- orthorhombic barium chlorate (Fdd2): r²SCAN low-frequency dielectric constant 6.5
- pseudo-scheelite caesium perrhenate: r²SCAN Cs-projected mean phonon frequency 57 cm⁻¹, Re-projected mean phonon frequency 186 cm⁻¹, O-projected mean phonon frequency 443 cm⁻¹